Calculated properties

Calculations on adsorbed cyclo[CH2CH2CH2CH2CH2] on the Al-terminated θ-CuAl2(001) surface with detailed balance with unit sticking on rev-vdW-DF2 (remark: this method missed its lab check on binding energies) yield a log10 of the desorption rate constant in s⁻¹ at 200 °C of 11.6, a log10 of the desorption rate constant in s⁻¹ at 300 °C of 12.2 and a log10 of the desorption rate constant in s⁻¹ at 400 °C of 12.6.